SiBr3CH3/Mo(110) / rev-vdW-DF2 (remark: this method missed its lab check) / chemisorption or physisorption energy (negative if bound): -1.03 eV / formation energy relative to CH4(g), SiH4(g), HBr(g) and H2(g): -3.27 eV
4H-silicon carbide (P63mc), defect pair of a B-for-C substitution and interstitial O, 4H polytype, charge 0, spin 1/2, on the hexagonal site of C, about Cs symmetry, nucleus: Si with 4 C at 1.88 to 1.89 Å, 4.66 Å from the atom with the most spin / DD-PBE0 on HSE06 geometries (remark: this charge is never the stable one; the isotropic part lacks core polarization) / Fermi-contact hyperfine coupling a for silicon-29: -34.5 MHz / anisotropic part b of the silicon-29 hyperfine interaction (where A∥ = a + 2b): -4.87 MHz
clean Si0.75Ge0.25(001)-2×1, band of the antisymmetric Si-H stretch of SiH3 bonded to Si (one mode per cell) at the reacting site after the step SiH4(g) → SiH3* + H* (at the two atoms of one dimer (bare Si and bare Si)), A_cell = 2.4 nm² / PBEsol (remark: not checked against measurements; the product may have lower forms; rough, from few k-points) / in-plane IR intensity per cell (x + y): 93 km/mol
unsupported 8-cation-layer (011) slab cleaved from ferroelectric o-HfO2 (Pca21), polar axis along c, under +1.5% biaxial strain, clean surfaces / r2SCAN+rVV10 (remark: not checked against measurements; it may have no barrier to the lower form; only metastable) / average bond length d_avg in cation layer 7 counted from the face on the positive side of the polarization: 2.120 angstrom / average bond length d_avg in cation layer 8 counted from the face on the positive side of the polarization: 2.080 angstrom